Simulation summary

formula & system & functional & remark & energy required to break the bond at T = 0 K [eV] \\
\hline
gas-phase dissociation Nb(NtBu)Cl3 → NbCl3 + NtBu & - & r2SCAN-D4//ωB97X-D3(BJ) & not checked against measurements & 5.57 \\
WOBr → WO + Br (gas phase) & - & CCSD(T)//ωB97X-D3(BJ) & not checked against measurements; some of this molecule's thresholds have a large triples correction; a ground state's spin is unsure & 3.72 \\
gas-phase dissociation GeH2(iPr) → GeH(iPr) + H & - & PBE0-D3(BJ)//ωB97X-D3(BJ) & not checked against measurements & 2.42 \\
the gas-phase dissociation SnCl3(SMe) → SnCl3 + SMe & - & PBE0-D3(BJ)//ωB97X-D3(BJ) & not checked against measurements & 2.67 \\
the gas-phase dissociation GeCl2(NHMe2) → GeCl2 + HNMe2 & - & B2GP-PLYP-D3(BJ)//ωB97X-D3(BJ) & not checked against measurements & 1.21 \\
reaction TiF2(OH)2(g) → TiF2(OH)(g) + OH(g) & - & r2SCAN-D4//ωB97X-D3(BJ) & not checked against measurements & 4.72 \\
the gas-phase dissociation StBu → (CH3)2CS + CH3 & parent molecule: tert-butanethiyl radical & PBE0-D3(BJ)//ωB97X-D3(BJ) & not checked against measurements & 1.41 \\
gas-phase dissociation tBuOH → OtBu + H & parent molecule: tert-butanol & CCSD(T)//ωB97X-D3(BJ) & not checked against measurements & 4.52 \\